MACE-MPA-0 (machine-learned potential) predicts that the (10-10) surface of BaPt2In (P63/mmc) (4.0 Å film) has a surface energy γ of 0.82 J m-2.
PET-OMat-S (machine-learned potential) predicts that the MnFeAl (101) surface (P4/nmm) (thickness t = 10.7 Å) has a surface energy γ of 2.36 J m-2.
r2SCAN+D3(BJ) predicts that the Y$_{5}$Te (110) surface (P4/mmm) (thickness t = 5.4 Å) has a surface energy γ of 0.94 J m-2.
DFT (r2SCAN) predicts that the LaRuCo$_{2}$ (11$\bar{2}$0) surface (R3m) (thickness t = 6.2 Å) has a surface energy γ of 1.62 J m-2.